DFT-r2SCAN run on Ru substituting for Al at the Σ7 (321)[-111] symmetric tilt grain boundary in CsCl-type RuAl, substituting on the most open Al site, one antisite atom per 1.00 nm² (remark: not checked against measurements) finished: segregation energy from a substitutional site in bulk RuAl (negative if bound) = -0.18 eV